Q: What does DD-PBE0 on HSE06 geometries give for a missing Al atom adjacent to F substituting for O in corundum (aluminium oxide) (charge -1, spin 1/2, about C1 symmetry, nucleus: Al with 6 O at 1.82 to 2.01 Å, 1.87 Å from the atom with the most spin) (remark: the isotropic part lacks core polarization)?
A: The ²⁷Al isotropic hyperfine coupling constant is -20.3 MHz and the ²⁷Al dipolar hyperfine coupling b (A_∥ = a_iso + 2b) is 1.34 MHz.

Task: estimate the PBEsol on HSE06 geometries result for N on Al's site in wurtzite AlN (P63mc) (charge -3, spin 1/2, about C1 symmetry, nucleus: Al with 4 N at 1.83 to 1.90 Å, 3.64 Å from the atom with the most spin) (remark: the isotropic part lacks core polarization).
Answer: ²⁷Al isotropic hyperfine coupling constant 6.42 MHz and ²⁷Al dipolar hyperfine coupling b (A_∥ = a_iso + 2b) 0.54 MHz